DFT results

At the r2SCAN+rVV10//rev-vdW-DF2 level, the F-transfer step from adsorbed SiFCH3 to the Ru(0001) surface, SiFCH3* → SiCH3* + F* (remark: the same calculation in rev-vdW-DF2 missed its lab check) shows a barrier height from the adsorbed reactant to the transition state of 0.81 eV. At the ωB97M-V//r2SCAN+rVV10 level, the reaction Al* + 3 F* + C2H6(g) → AlF2(C2H5)(g) + HF(g) at the added Al atom (originally bonded to 5 F) on α-AlF3(01-12) decorated with a single added AlF3 unit (surface unit cell of 1.92 nm²) (remark: r2SCAN+rVV10 missed its lab check on which materials etch) shows an overall energy of reaction per atom etched of 5.11 eV. According to PBE0-D3(BJ)//ωB97X-D3(BJ), the gas-phase dissociative electron attachment e⁻ + PtCl(CO)2 → Pt(CO)2⁻ + Cl (remark: not checked against measurements) has a reaction threshold energy from thermochemistry at 0 K of 1.10 eV. At the PBEsol on HSE06 geometries level, Vac_Si in Si (charge -1, spin 1/2, about C2v symmetry, nucleus: Si with 3 Si at 2.35 to 2.40 Å, with the most spin, mean of 2 alike) (remark: not the lowest state that a search found; the ground state is unsure) shows a local spin population from Voronoi analysis of 0.196 electrons. At the HSE06 level, Sn_Al in alpha-Al2O3 [R-3c] (ground-state configuration in each charge state) (remark: not checked against measurements) shows a formation energy relative to the unstrained crystal at -1.5% hydrostatic volume strain, charge +1, Fermi energy at the valence band edge of 222 meV, a formation energy relative to the unstrained crystal at +1.5% hydrostatic volume strain, charge +1, Fermi energy at the valence band edge of -214 meV, a change in defect formation energy at -2% biaxial strain in the (001) plane for charge state +1, with the Fermi level at the VBM of 559 meV, a change in defect formation energy at +2% biaxial strain in the (001) plane for charge state +1, with the Fermi level at the VBM of -306 meV, a formation energy change ΔE_form at the VBM for defect charge +1 (uniaxial stress ∥ [100], -1% strain) of 96 meV and a formation energy change ΔE_form at the VBM for defect charge +1 (uniaxial stress ∥ [100], +1% strain) of -55 meV. At the rev-vdW-DF2 level, H2O2 adsorbed on bare Rh(111) (coverage 1.01 per nm², intact) (remark: the same calculation in r2SCAN+rVV10 missed its lab check; at best metastable, as a reacted form is lower in r2SCAN+rVV10) shows a ΔE_ads (negative means binding) of -0.63 eV. At the HSE06-D3//r2SCAN+rVV10 level, CH2 adsorbed on hydroxylated monoclinic HfO2(-111), with 2.3 terminal OH and 2.3 bridging OH per nm² (coverage 0.76 per nm², reacted: CH3 (with H from the surface, on O)) (remark: not checked against measurements; other products may be lower) shows a reactive chemisorption energy, gas-phase reference (negative = exothermic) of -3.99 eV. At the ωB97M-V//ωB97X-D3(BJ) level, F⁻ production by DEA to gas-phase Mo(SiH3)F5 with Mo(SiH3)F4 as the neutral fragment (remark: not checked against measurements) shows a reaction threshold energy from thermochemistry at 0 K of 0.14 eV. According to ωB97M-V//ωB97X-D3(BJ), the gas-phase reaction C6H5NH2 + Si(NH2)(OSiH3)3 → NH3 + Si(OSiH3)3(NHC6H5) (second reactant: a molecular model of an amino group on oxide; surface modeled: silicon oxynitride) (remark: not checked against measurements) has a 298 K reaction enthalpy of -8.5 kJ mol⁻¹, a reaction free energy ΔG at 100 °C and 1 bar of 9.0 kJ mol⁻¹, a reaction free energy ΔG at 200 °C and 1 bar of 14.4 kJ mol⁻¹, a reaction free energy ΔG at 300 °C and 1 bar of 20.1 kJ mol⁻¹ and a reaction free energy ΔG at 400 °C and 1 bar of 25.8 kJ mol⁻¹. According to rev-vdW-DF2, Co(tmeda)(C2H5)Cl adsorbed on Co(0001) (tmeda: tetramethylethylenediamine) (remark: some starts fell apart, so it may be short-lived) has an intra-adsorbate C–C bond length of 1.53 Å, a Co-N bond length of the adsorbed species of 2.24 Å, a longest intra-adsorbate C-N bond length of 1.49 Å and a Co-Cl bond length of the adsorbed species of 2.44 Å. At the PBEsol + a Boltzmann size-effect model level, Heusler Cu2HfAl [Fm-3m] (averaged over orientations, single crystal with fully diffuse surfaces) (remark: not checked against measurements; its bulk resistivity comes from a calculation that missed its lab check) shows a square-wire resistivity at 295 K and 5 nm linewidth of 36.4 micro-ohm cm, a square-wire resistivity at 295 K and 10 nm linewidth of 24.5 micro-ohm cm, a square-wire resistivity at 295 K and 20 nm linewidth of 18.5 micro-ohm cm and a square-wire resistivity at 295 K and 50 nm linewidth of 15.2 micro-ohm cm. At the B2GP-PLYP-D3(BJ)//ωB97X-D3(BJ) level, gaseous GeH2(thf) (name: dihydrido(tetrahydrofuran)germanium) (remark: not checked against measurements) shows an IP_vert of 7.82 eV, an adiabatic ionization energy of 6.95 eV, an adiabatic electron affinity (AEA) with the anion as a loose complex of fragments of 0.51 eV and a vertical detachment energy (VDE) of the anion as a loosely bound fragment complex of 1.28 eV. According to r2SCAN, Mo vacancy migration in Mo (path: a nearest-neighbour hop) has an Em of 1.41 eV. At the TASK level, an O vacancy with added SH near the interface of amorphous Al2O3 on amorphous InGaZnO4 (0.6 angstroms inside the Al2O3 (amorphous) from interface 1) (remark: one site in one model; one charge is only metastable; the glass itself may hold the carrier; the passivant doesn't stay bonded at the defect; includes a wider rearrangement of the stack; the same calculation in HSE06 missed its lab check) shows a +2/+1 trap level above the valence band edge of amorphous InGaZnO4 of -0.23 eV. At the ωB97M-V//ωB97X-D3(BJ) level, electron-induced heterolytic cleavage of gas-phase Zr(NH2) into the Zr cation and the NH2 anion (remark: not checked against measurements; a ground state's spin is unsure; an atom's spin-orbit lowering may be too small) shows a reaction threshold energy from thermochemistry at 0 K of 9.85 eV. At the r2SCAN-D4/SMD//B3LYP-D4 level, the aqueous cleavage of the Si-O bond of Si(OH)2-O in the ring Si(OH)2O(SiH2O)3 (a cluster model of SiO2) by OH⁻ (3 additional explicit H₂O, etchant at 1 mol L⁻¹, associative reaction path) (remark: this method missed its lab check) shows a relative Gibbs energy of the pre-reactive complex (25 °C, separated reactants as zero) of -26.4 kJ mol⁻¹, a relative Gibbs energy of TS1 (Si-O bond forming and H transfer, 25 °C, separated reactants taken as zero) of 38.7 kJ mol⁻¹, a ΔG of the adduct intermediate with respect to the separate reactants at 25 °C of 6.3 kJ mol⁻¹, a G_rel(TS2) at 25 °C (Si–O bond rupture, isolated reactants = 0) of 23.8 kJ mol⁻¹ and a relative Gibbs energy of the post-reaction complex (25 °C, separated reactants as zero) of -23.0 kJ mol⁻¹.